[B3LYP-D4/C-PCM] transition state in the aqueous cleavage of the Si-H bond of SiH(CH3)2-H (a cluster model of hydrogen-rich SiC or SiCO) by HF2⁻, 3 further explicit waters, etchant at 1 mol/L, direct path with no adduct; at this point: Si-F forms, Si-H breaks and H transfer: internuclear distance of the scissile Si–H bond to the leaving group = 1.923 Å, unsigned wavenumber of the imaginary mode = 473 cm⁻¹, incipient Si–F bond length = 1.777 Å, angle between the forming bond and the leaving-group bond = 170 deg
[ωB97X-D3(BJ)] the product complex of the gas-phase abstraction SiH(N(CH3)2)3 + O → Si(N(CH3)2)3 + OH, triplet: Si-H bond length (bond that breaks during the reaction) = 2.83 Å, silicon-hydrogen bond order from Mayer analysis for the bond that the reaction breaks = 0.00, O-H internuclear distance for the bond formed in going from reactants to products = 1.00 Å, Mayer bond index of the O-H bond that the reaction creates = 0.93
[B3LYP-D4/C-PCM] first transition state in the aqueous oxidation of the Si-H bond of Si-H at a corner of a ten-atom cage cut from silicon and capped with H, as on a (111) face (a cluster model of silicon) by H2O2 with F⁻, 3 further explicit waters, etchant at 1 mol/L, its parts already together, multistep oxidation; at this point: Si-O forms and 2 H transfers: internuclear distance of the scissile Si–H bond to the leaving group = 1.487 Å, unsigned wavenumber of the imaginary mode = 111 cm⁻¹, incipient Si–O bond length = 2.389 Å, angle between the forming bond and the leaving-group bond = 78 deg
[B3LYP-D4/C-PCM] the intermediate in the aqueous cleavage of the Si-H bond of Si(SiH3)3-H (a cluster model of silicon) by F⁻, no further explicit waters, etchant at 1 mol/L, associative path; at this point: adduct: internuclear distance of the scissile Si–H bond to the leaving group = 1.497 Å, internuclear separation R(Si–F) of the new bond = 1.795 Å, angle θ between the newly formed bond and the bond to the leaving group (LG) = 90 deg
[B3LYP-D4/C-PCM] first transition state in the aqueous oxidation of the Si-H bond of SiH(NH2)2-H (a cluster model of hydrogen-rich nitride or polysilazane) by H2O2, 3 further explicit waters, etchant at 1 mol/L, multistep oxidation; at this point: Si-O forms and 2 H transfers: internuclear distance of the scissile Si–H bond to the leaving group = 1.470 Å, unsigned wavenumber of the imaginary mode = 525 cm⁻¹, incipient Si–O bond length = 2.357 Å, angle between the forming bond and the leaving-group bond = 78 deg
[ωB97X-D3(BJ)] precursor complex for gas-phase oxidative addition, Ir(Me-amd)(CO)2 + SiH2Cl2 → IrH(Me-amd)(SiHCl2)(CO)2, singlet; Me-amd: N,N'-dimethylacetamidinate: Si-H bond length (bond that breaks during the reaction) = 1.47 Å, silicon-hydrogen bond order from Mayer analysis for the bond that the reaction breaks = 0.93, Ir-Si internuclear distance for the bond formed in going from reactants to products = 3.63 Å, Mayer bond index of the Ir-Si bond that the reaction creates = 0.04, Ir-H internuclear distance for the bond formed in going from reactants to products = 3.02 Å, Mayer bond index of the Ir-H bond that the reaction creates = 0.00
[B3LYP-D4/C-PCM] first transition state in the aqueous cleavage of the Si-H bond of Si(SiH3)3-H (a cluster model of silicon) by HF2⁻, 4 further explicit waters, etchant at 1 mol/L, associative path; at this point: Si-F forms and 2 H transfers: internuclear distance of the scissile Si–H bond to the leaving group = 1.488 Å, unsigned wavenumber of the imaginary mode = 117 cm⁻¹, incipient Si–F bond length = 2.070 Å, angle between the forming bond and the leaving-group bond = 83 deg
[B3LYP-D4/C-PCM] the first transition state in the aqueous oxidation of the Si-H bond of SiH(SiH3)2-H (a cluster model of silicon) by H2O2, 1 further explicit water, etchant at 1 mol/L, multistep oxidation; at this point: Si-O forms: internuclear distance of the scissile Si–H bond to the leaving group = 1.531 Å, unsigned wavenumber of the imaginary mode = 88 cm⁻¹, incipient Si–O bond length = 2.304 Å, angle between the forming bond and the leaving-group bond = 175 deg
[ωB97X-D3(BJ)] gas-phase protolysis SiH3N(CH3)2 + CH3C(O)OH → SiH2(N(CH3)2)(OC(CH3)(O)) + H2: length of the reacting Si–H bond in the first reactant = 1.49 Å, Mayer bond order of the first reactant's reacting silicon–hydrogen bond = 0.95, first reactant's Hirshfeld charge on silicon = 0.34 e, length of the reacting H–O bond in the second reactant = 0.97 Å, Mayer bond order (MBO) of the reactive H–O bond in the second reactant = 0.95
[B3LYP-D4/C-PCM] second transition state in the aqueous cleavage of the Si-H bond of Si(OH)3-H by NH2O⁻, 3 further explicit waters, etchant at 1 mol/L, associative path; at this point: Si-H breaks: internuclear distance of the scissile Si–H bond to the leaving group = 2.258 Å, unsigned wavenumber of the imaginary mode = 386 cm⁻¹
[B3LYP-D4/C-PCM] intermediate in the aqueous cleavage of the Si-H bond of Si(OH)3-H by HF with H3O⁺, 3 further explicit waters, etchant at 1 mol/L, its parts already together, associative path; at this point: adduct: internuclear distance of the scissile Si–H bond to the leaving group = 1.482 Å, internuclear separation R(Si–F) of the new bond = 1.743 Å, angle θ between the newly formed bond and the bond to the leaving group (LG) = 89 deg
[ωB97X-D3(BJ)] gas-phase oxidative addition of SiH2Cl2 to NiCl2 to form NiH(SiHCl2)Cl2 (remark: spin-contaminated; a species has a lower, rearranged form; a species is a high-lying singlet, not what would really form): r(Si···H) in the product (cleaved bond) = 3.95 Å, Mayer bond index for the cleaved Si-H bond in the product = 0.05, d(Ni–Si) of the new bond in the product = 2.40 Å, Mayer bond order between the newly bonded Ni and Si atoms in the product = 0.51, d(Ni–H) of the new bond in the product = 1.55 Å, Mayer bond order between the newly bonded Ni and H atoms in the product = 0.58
[ωB97X-D3(BJ)] the reactant complex of the gas-phase oxidative addition Pt(CH3)2 + SiHCl3 → PtH(SiCl3)(CH3)2, singlet: Si-H bond length (bond that breaks during the reaction) = 1.47 Å, silicon-hydrogen bond order from Mayer analysis for the bond that the reaction breaks = 0.93, Pt-Si internuclear distance for the bond formed in going from reactants to products = 2.42 Å, Mayer bond index of the Pt-Si bond that the reaction creates = 0.58, Pt-H internuclear distance for the bond formed in going from reactants to products = 2.96 Å, Mayer bond index of the Pt-H bond that the reaction creates = 0.00
[B3LYP-D4/C-PCM] second transition state in the aqueous cleavage of the Si-H bond of SiH(GeH3)2-H (a cluster model of SiGe) by NH2O⁻, 3 further explicit waters, etchant at 1 mol/L, associative path; at this point: Si-H breaks and 2 H transfers: internuclear distance of the scissile Si–H bond to the leaving group = 2.124 Å, unsigned wavenumber of the imaginary mode = 651 cm⁻¹
[ωB97X-D3(BJ)] the transition state of the gas-phase protolysis SiH3N(CH3)2 + PH3 → CH3N(CH3)SiH2PH2 + H2, singlet path: d(Si–H) of the breaking bond = 1.67 Å, Mayer bond index of the breaking Si···H bond = 0.50, d(H–P) of the breaking bond = 1.79 Å, Mayer bond index of the breaking H···P bond = 0.39, d(Si–P) of the forming bond = 2.45 Å, Si–P Mayer bond order (forming bond) = 0.66